Simulation summary

Q: What does derived from HSE06, and from the study of doping limits (r²SCAN, against HSE06's band edges) give for SrNb2O4 [Pbcm]?
A: The separation of the n-type and p-type Fermi-level pinning energies is 3.38 eV.

Q: What does r²SCAN give for the (30-1) surface of Y12Bi3SbO28 [C2/m]?
A: The E_surf is 0.94 J/m².

Q: What does r²SCANh give for Cu16GaB15Se32 [I-4]?
A: The calculated bandgap energy is 2.34 eV.

Q: What does r²SCAN give for antiperovskite Mn3InN [Pm-3m]?
A: The incompressibility is 103 GPa.

Q: What does r²SCAN give for the (120) surface of Cd4OS3 [Pmn2_1]?
A: The E_surf is 0.47 J/m².

Task: estimate the r²SCAN result for the (001) surface of orthorhombic perovskite BiInO3 [Pna2_1] (remark: may be polar).
Answer: E_surf 0.90 J/m²

Q: What does r²SCAN+rVV10 give for Hg7Cd8RuSe8S8 [P1]?
A: The incompressibility is 52 GPa.

Task: estimate the the Bethe-Salpeter equation (on r²SCAN's bands) result for Bi2GaO5 (bismuth gallium oxide) [Cc].
Answer: BSE-calculated electron–hole binding energy of the lowest-lying spin-singlet exciton 0.475 eV, first bright exciton energy above S1 1 meV, energy of the first non-dark singlet exciton relative to the lowest singlet 1 meV, first bright exciton's total oscillator strength 0.38 per nm³, lowest bright exciton oscillator strength for optimally polarised light 1.1 per nm³ and singlet–triplet energy gap ΔEST 157.8 meV

Q: What does r²SCAN give for the (01-12) surface of MnCo2 [P-3m1]?
A: The E_surf is 2.18 J/m².

Q: What does r²SCAN give for SnMoO4 (tin molybdenum oxide) [I4_1md]?
A: The calculated bandgap energy is 0.00 eV.

Q: What does r²SCAN give for Ta36Al12BC12 [P1] (nonmagnetic calculation)?
A: The formation energy from the elements is -0.50 eV atom⁻¹.

Task: estimate the r²SCAN result for Sc4Ni2Hg5 intermetallic [I4/mmm].
Answer: magnetic moment 0.00 μB per atom

Task: estimate the r²SCAN result for Na3SnO3(NH2) [P-1].
Answer: density ρ 3.29 g cm⁻³, formation energy ΔEcp relative to the most competing phases 107 meV/atom and cohesive energy per atom 3.66 eV atom⁻¹

Q: What does r²SCAN+rVV10 give for the (111) surface of Cu2CdGeTe2S2 [Fmm2]?
A: The E_surf is 0.49 J/m².

Task: estimate the r²SCAN result for CuGaTeS [Cc].
Answer: minimum anti-site pair energy 0.94 eV

Q: What does r²SCAN+rVV10 give for TlIn5Se7 (thallium indium selenide) [P2_1/m]?
A: The magnetic moment is 0.00 μB per atom.